Calculated properties

Task: estimate the ωB97M-V//r2SCAN+rVV10 result for the reaction CH3* + H* → CH4(g) (recombinative desorption) at two bonded surface atoms (Ga-CH3 and As-H) on otherwise clean GaAs(110), strained by −1.5% in its plane (1.31 nm² cell) (remark: not checked against measurements).
Answer: E_rxn to fully separated products -0.13 eV, ΔE_rxn (adsorbed products, before desorption) -0.34 eV and desorption energy of the gaseous product 0.21 eV